Computed values

compound  space group  method  magnetic moment per atom [μB per atom]
La₂OsIrI  P6̄m2  r2SCAN+rVV10  0.0
Y2O2(O2)  C2/m  HSE06  0.0
FePd₂H₂  I4/mmm  r²SCAN  0.0
L21 ScAg₂In  -  r2SCAN+rVV10  0.0
PdSbPo  R3  r2SCAN+rVV10  0.0
Cs₂CeCl₆  P3̄m1  r2SCAN+rVV10  0.0
KLi₃TiS₄  P4̄3m  r2SCAN+rVV10  0.0
Rb₂W₄O₁₃  Cmm2  r²SCAN  0.0
SrMg₃Si  P4/nmm  r²SCAN  0.0
CsBa2Nb3O10  P4/mmm  r²SCAN  0.0
MgAl₂Te₂S₂  R3̄m  r²SCAN  0.0
NaBi₃S₂  P3̄m1  r²SCAN  0.0
YPtGe  Pnma  r²SCAN  0.0
LiSc3O  Pm-3m  r²SCAN  0.2
Li₄P  R3̄m  r²SCAN  0.0
Na2SrHgAs2  Pmc21  r²SCAN  0.0
2H-NbS2  P63/mmc  rev-vdW-DF2  0.0
Ge2S3  Cmcm  r2SCAN+rVV10  0.0
Ba₂IrPdI  P6̄m2  r2SCAN+rVV10  0.0
CsTlO₂  R3̄m  B3LYP  0.0
NaAsSe₂  P2/c  r²SCAN  0.0
BaSr₃Pb₃Si  Imm2  r²SCAN  0.0
CuMg₂I₅  P2₁/m  r2SCAN+rVV10  0.0
KNa(IO₃)₂  R3  r²SCAN  0.0